First-principles data

## tetragonal CaGa3Al (I4mm), Ga_Al^{0} defect, 25-atom supercell, referenced to the pure elements
PET-MAD-S 1.6 (machine-learned potential) results
defect formation enthalpy ΔHf: -0.3 eV

## Hf4ZrC2N3 (C2/m), (100) surface, 4.7 Å film
DFT (PBEsol) results
γ_surf: 3.2 J m⁻²

## orthorhombic CdTe (cadmium telluride) (Pnma), (001) surface plane, 15.3 Å thick film
sX-LDA results
ionization potential: 5.8 eV
experiment: CdTe (phase not stated): ionisation energy = 5.78 eV (photothreshold)

## triclinic Au5In6Sb4 (P1), V_Au^{0} defect (site 4 of 5), 30-atom supercell, referenced to the pure elements
hybrid DFT (HSE06) results
remark: doubtful: it includes the strain energy of another functional's geometry
defect formation enthalpy ΔHf: 0.8 eV

## monoclinic Cu2Ag2TiTe4 (C2)
PET-OMat-S (machine-learned potential) results
volume per atom: 27 Å3/atom

## rhombohedral La2PbSnO6 (R3), V_Pb^{0} defect, periodic cell with 40 atoms
hybrid DFT (HSE06) results
calculated HOMO-LUMO gap: 1.920 eV

## rhombohedral La8As3Se5 (R-3m), Br_Se defect (site 1 of 3), 1/10 substitution
hybrid DFT (HSE06) results
density of states within about 0.4 eV of the Fermi energy: 0.392 states/eV per atom

## hexagonal La3CrAlS7 (P63)
DFT-LDA results
remark: doubtful: the moment doesn't fit the electron count, so bands are partly filled on this k-mesh
largest local magnetic moment (spin contribution): 3.215 Bohr magnetons

## rhombohedral InSbGeTe4 (R3m), 2D form, layer count 1
rev-vdW-DF2 results
E_form: -0.1 eV/atom

## MnSbTe (P21/c), (001) surface, 8.9 Å film
WC results
remark: doubtful
calculated band gap Eg: 0.0 eV

## rhombohedral potassium niobium oxide, Zr_K defect, 1/7 substitution
DFT (r2SCAN) results
remark: doubtful: the result may have an error that comes from the set-up or the analysis
avg. dopant–NN distance (12 neighbors): 2.694 angstrom

## tetragonal CaRhGeSi2 (I4mm)
PBEsol+DMFT results
maximum dynamically screened moment of a d shell in the paramagnetic state: 0.029 Bohr magnetons
maximum equal-time d-shell moment: 1.104 Bohr magnetons
quasiparticle mass enhancement: 1.017